{"compound": "Rb4OBr2", "space_group": "I4/mmm", "method": "HSE06", "E_f [eV/atom]": -1.50}
{"compound": "Ba1 Bi1 Cu1 Se3 (0 1 0)", "space_group": "P21/m, No. 11", "system": "d_slab = 4.2 Å", "method": "HSEsol", "theoretical Eg [eV]": 2.13}
{"compound": "As1 Pd1 Y1 (1 0 0)", "space_group": "Pnma, No. 62", "system": "d_slab = 3.5 Å", "method": "HSE06", "ionization potential [eV]": 2.54}
{"compound": "Ge1 Nb3 Si2 Ti3", "system": "(10-10) surface slab, around 12 Å in thickness, indices relative to the ordered structure's axes, outermost Si exchanged for Pb", "method": "PBEsol", "mean distance to the closest neighbouring atom [Å]": 2.583, "distance between the outermost atomic planes [Å]": 11.11, "distance from a substituted site to the nearest host atom in the film [Å]": 2.720}
{"compound": "C1 La5 S4 (1 1 0)", "space_group": "I4/m, No. 87", "system": "d_slab = 19.3 Å", "method": "PBEsol", "surface formation energy [J m⁻²]": 0.85}
{"compound": "As2OSe2", "space_group": "C2/m", "method": "r²SCAN+rVV10", "remark": "doubtful", "mh* (harmonic average over directions) [m0]": 0.628}
{"compound": "F3 O1 Os1", "space_group": "Cmcm, No. 63", "system": "isolated sheet, 1 layer thick", "method": "r²SCAN+D3(BJ)-ATM", "remark": "doubtful: the average over energy may be far from the value at the Fermi level itself, and can even change the other way", "near-Fermi-level density of states (DOS, window half-width ≈ 0.2 eV) [states/eV per atom]": 0.163}
{"compound": "Mn3 N1 (11-20)", "space_group": "P-6m2, No. 187", "system": "d_slab = 7.7 Å", "method": "r²SCAN", "remark": "doubtful", "mean distance to the closest neighbouring atom [Å]": 2.059, "slab thickness between the outermost nuclei [Å]": 7.352, "shortest interatomic distance [Å]": 1.886}
{"compound": "InAl4PAs4", "space_group": "Imm2", "system": "Si substituting for Al (site 2 of 4), 1 in 20", "method": "PET-OMat-S (machine-learned potential)", "substitutional energy [eV]": 1.19}
{"compound": "Ge1 Si13", "space_group": "R3, No. 146", "system": "Sn(Si) defect (site 2 of 5), 1 out of 39", "method": "PBEsol0", "theoretical widest gap in the density of states around EF [eV]": 1.642, "theoretical energy gap between occupied and unoccupied states [eV]": 1.642}
{"compound": "Ir1 Pt4 Rh5", "space_group": "P4/mmm, No. 123", "system": "Au(Rh) defect (site 1 of 3), dopant: Au, 20%", "method": "LDA", "near-Fermi-level density of states (DOS, window half-width ≈ 0.4 eV) [states/eV per atom]": 1.428}
{"compound": "Ti2Pt3Pd3", "space_group": "P63/mmc", "system": "neutral Pd-on-Ti antisite (site 1 of 2), 48-atom cell, from the pure elements", "method": "SevenNet-0 (machine-learned potential)", "ΔEf [eV]": 2.45}